When CoCl2 (R-3m) is measured, the ordered moment is 3.1 μB (rhombohedral, for Co, neutron diffraction). CdCl2-type CoCl2 was studied in r²SCAN+rVV10, where its max. atomic moment equals 2.60 μ_B, its magnetisation μ_0M equals 0.00 T and its energy by which FM order is favored over the best competing order equals -2 meV per magnetic atom. FePdSb4 (space group P2/m) was studied in r2SCAN, where its max. atomic moment equals 1.45 μ_B, its magnetisation μ_0M equals 0.00 T, its spin polarization ratio at the Fermi energy (absolute value) equals 0.0 % and its energy by which FM order is favored over the best competing order equals -19 meV per magnetic atom. Within r2SCAN, NaFe2O4 (space group P2/m) (remark: the magnetic order is undecided) is found to have a max. atomic moment of 3.87 μ_B, a magnetisation μ_0M of 0.43 T and an energy by which FM order is favored over the best competing order of -57 meV per magnetic atom. Within r²SCAN+U, MnCrAsO6 (space group P-421m) is found to have a max. atomic moment of 2.50 μ_B, a magnetisation μ_0M of 0.00 T and an energy by which FM order is favored over the best competing order of -25.4 meV per magnetic atom. Within r²SCAN+U, Ba6Ni2O9 (space group I4/m) is found to have a max. atomic moment of 1.86 μ_B, a magnetisation μ_0M of 0.00 T and an energy by which FM order is favored over the best competing order of -1 meV per magnetic atom. Y4CoNi3Sb4 (space group P-43m) was studied in PBEsol (remark: the magnetic order is undecided), where its max. atomic moment equals 0.22 μ_B, its magnetisation μ_0M equals 0.01 T, its spin polarization ratio at the Fermi energy (absolute value) equals 35 % and its energy by which FM order is favored over the best competing order equals 1 meV per magnetic atom. Within HSE06, ZnMn2F6 (space group C2/m) is found to have a max. atomic moment of 4.28 μ_B, a magnetisation μ_0M of 0.51 T and an energy by which FM order is favored over the best competing order of -11 meV per magnetic atom. Within r²SCAN+rVV10, Y3CBr3 (space group R-3) (remark: the magnetic order is undecided) is found to have a max. atomic moment of 0.06 μ_B, a magnetisation μ_0M of 0.04 T, a spin polarization ratio at the Fermi energy (absolute value) of 7 % and an energy by which FM order is favored over the best competing order of 2 meV per magnetic atom.